Calculated properties

CdPdAu6 [No. 139], under 2 GPa pressure / r2SCAN / cell length a 4.065 angstrom / c-axis lattice parameter 16.62 angstrom / D_calc 16.94 g/cm3 / average nearest-neighbor distance 2.874 angstrom / distance from cadmium to the closest atom in its first coordination shell 2.874 angstrom / first-shell Cd bond distance (max.) 2.887 angstrom
VTiCN [No. 160], under 2.5 GPa pressure / PBEsol+DMFT / largest lasting magnetic moment of any d shell in the paramagnetic regime 0.191 μ_B / max. d-shell μ_inst 1.754 μ_B / quasi-particle mass in units of the bare band mass 1.251
TiNbGaC [P63mc] / PET-MAD-S 1.6 (machine-learned potential) (remark: without LO-TO splitting) / top zone-centre optical mode 635 1/cm
Lu3Y2GaN6 [No. 187] / PBEsol (remark: doubtful) / static dielectric constant κ 55.6
CH4 [No. 15], under 8 GPa pressure / PBEsol+D3(BJ) / lowest zone-center optical phonon frequency (negative if imaginary) 163.0 1/cm
RbGeSbBr6 [P312], +1% uniaxial strain along [0001] / r2SCAN / cell length a 7.223 angstrom / c-axis lattice parameter 7.704 angstrom / D_calc 3.622 g/cm3 / average nearest-neighbor distance 2.890 angstrom / distance from germanium to the closest atom in its first coordination shell 2.819 angstrom / first-shell Ge bond distance (max.) 2.819 angstrom
CaMgPt2O6 [R3] / r2SCAN / hole effective mass (harmonic mean over directions) 1.974 m_e
LuCu4In [No. 216] / HSE06 / electronic density of states near the Fermi level (within about 0.2 eV) 0.088 states/eV per atom
ordered Hg0.2Zn0.8S0.8Se0.2 [No. 44] / r2SCAN / lowest zone-center optical phonon frequency (negative if imaginary) 27.19 1/cm / lattice thermal conductivity at room temperature, averaged over x, y and z 3.093 W/mK / mean κ_lat of the monoisotopic crystal at room temperature 3.194 W/mK
Sr2Sb2O5 [No. 12] / HISS (remark: doubtful) / electron band mass 1.29 m_e
LiAgPb2I6 [No. 146], under 8 GPa pressure / HSE06 / calculated E_gap 3.13 eV
Mn2FeRu [Pmm2], at 4 GPa / OFR2 / electronic density of states near the Fermi level (within about 0.2 eV) 1.118 states/eV per atom / mean magnitude of the group velocity on the Fermi surface 3.288 10⁵ m/s